With GAM, we obtain for trigonal Ga3PBi2 in P3m1, No. 156 a formation energy of 0.02 eV/atom. With r2SCAN, we obtain for rhombohedral Sc3In2Al2N7 in R-3m, No. 166 (ε_biax = +2% in the (0001) plane, all other strains zero) a computed smallest direct gap of 1.692 eV. With PBEsol, we obtain for tetragonal Cu4Sn in I4/m, No. 87 (+1.6% biaxial strain parallel to (001)) (remark: without LO-TO splitting) a highest zone-center phonon frequency of 201 cm-1. With r²SCAN+SOC, we obtain for orthorhombic AgHg2InSe2S2 in Fmm2, No. 42 (remark: doubtful: the gap is so narrow that the bands may be crossed or inverted) a computed band gap of 0.10 eV. With GFN1-xTB (tight binding), we obtain for hexagonal ordered Ge0.5Si0.5C in P-6m2, No. 187 (under uniaxial strain of +1% in the [11-20] direction) a volume of 18.3 Å³/atom. With r2SCAN, we obtain for Cd2SSe in R3m (remark: without LO-TO splitting) a highest zone-center phonon frequency of 262 cm-1. Calculations on cubic ordered Cs0.5Rb0.5VAs2 in F-43m, No. 216 with r2SCAN (remark: without LO-TO splitting) yield a highest zone-center phonon frequency of 342 cm-1. Calculations on tetragonal Sr4Bi2O in I4/mmm, No. 139 (with the lattice vectors of Ca4Bi2O) with r2SCAN yield a mean distance to the nearest neighbour of 2.707 Å and a mean distance from the Sr site to its first shell of neighbours of 2.498 Å. With BEEF-vdW, we obtain for hexagonal ZrAuAl in P63/mmc, No. 194 (under uniaxial strain of -1.5% in the [11-20] direction) a volume of 18.7 Å³/atom. Calculations on orthorhombic Cu2PtNi in Pmmm, No. 47 (with the lattice vectors of Ru2PtNi) with PBEsol+DMFT yield a largest lasting moment of a d shell in the paramagnet of 0.521 μB, a largest instantaneous moment of a d shell of 1.026 μB and a mass enhancement of the quasiparticles of 1.961. Calculations on monoclinic NiPd5Ag2 in P2/m, No. 10 with PBEsol yield a bulk modulus of 179 GPa. With r2SCAN, we obtain for trigonal ordered Mg0.5Zn0.5Se in P3m1, No. 156 (external pressure of 4.5 GPa) a change in volume of -6.658 %.